Calculated properties

r2SCAN gives YNi2Si2 (P4/nmm) a shear modulus of 76 GPa and a Young's modulus of 196 GPa.
r2SCAN predicts that TiV (Pm-3m) has a net magnetic moment of 0.00 μB/atom.
r2SCAN+rVV10 with HSE06 band edges predicts that BaSiO3(001) grown on LiI(110) has a valence offset (film less substrate) of -1.75 eV and a conduction offset (film less substrate) of -0.258 eV.
r2SCAN+rVV10 predicts that the Ir(001)–X1 oxyorthosilicate-structured La2SiO5(100) interface (remark: this method failed a lab check: a work of adhesion's change between two substrates) has a work of separation of 1.50 J/m², a work of adhesion (at most twice the metal's surface energy) of 1.50 J/m² and a contact angle of 125 degrees.
r2SCAN+rVV10 predicts that Ti4Mn2O (Fd-3m, no. 227) (partner: Mg(0001)) has a work of adhesion to Mg(0001) by r2SCAN+rVV10 of 2.51 J/m².
r2SCAN+rVV10 predicts that a film of GaP(110) on ilmenite-type CaSnO3(01-12) has a work of separation of 1.23 J/m², a shortest distance across of 1.91 Å and an interface dipole of 1.76 eV.
r2SCAN+rVV10 predicts that a film of Os(10-11) on NiSi(011), lattice match 4 has a work of separation of 4.57 J/m², a shortest distance across of 2.28 Å and a contact potential of 0.699 eV.
r2SCAN+rVV10 gives a film of Ba2SnO4(001) on SrIn2P2(0001) a work of separation of 0.485 J/m², a shortest distance across of 2.17 Å and an interface dipole of -2.97 eV.
r2SCAN gives YOs4Si2 (P42/mnm, no. 136) a bulk modulus of 257 GPa.
r2SCAN+rVV10 gives a film of SrHCl(001) on PbS(100) a work of separation of 0.461 J/m², a shortest distance across of 2.92 Å and an interface dipole of 0.333 eV.
HSE06 predicts that KBeAs (Pnma) has a calculated least direct gap of 2.29 eV and a calculated band gap with spin-orbit coupling of 2.28 eV.
r2SCAN+rVV10 predicts that Fm-3m SrCl2(110) on P61 In2Se3(10-10) has a work of separation of 0.264 J/m², a shortest distance across of 2.54 Å and an interface dipole of -0.793 eV.